Simulation summary

r²SCAN run on Zn at the Σ5 (001) twist grain boundary in fcc Rh, most stable site, one solute atom per 0.72 nm² finished: smallest Zn-Rh spacing around the Zn solute = 2.46 Å, Bader charge of the zinc solute = 0.47 e, Voronoi polyhedral volume of the Zn solute atom = 14.6 Å³